DFT results

## ordered Ta0.5Nb0.5P (space group Pmm2), under +5.4% shear between [001] and [010]
LDA results
remark: doubtful
average Fermi velocity: 3.149 10⁵ m/s

## Gd3CeO4 (space group Amm2), at 5 GPa
r²SCAN results
Fermi-level density of states: 0.414 states/eV per atom
spin polarization P close to the Fermi level: 61.53 %
max. atomic spin moment ms: 7.010 μ_B